DFT results

With PBEsol, we obtain for CsRbK2OI2 (space group I4mm, no. 107) (remark: without LO-TO splitting) a maximum zone-center phonon frequency (no LO-TO splitting) of 264 cm⁻¹.